First-principles data

Task: estimate the PBEsol ΔSCF on r2SCAN+rVV10 geometries result for a surface Mo atom (bonded to 10 Mo, and to 2 C and O of the adsorbate; 0.2 Å above the adsorbate-free surface's top heavy atom) beside the adsorbed product of the step CCTBA → CO* + C11H10Co2O5* (CCTBA dissociates at its Co-C bond) on uncovered (110) face of molybdenum (surface concentration Γ = 0.89 nm⁻²) (remark: its lab check passed, but had no case like this; the product may have lower forms).
Answer: core-level Mo 3d5/2 binding energy (from the Fermi level, calibrated to one measured line) 227.90 eV and core-level Mo 3d5/2 binding-energy shift (relative to the substrate's own line) 0.01 eV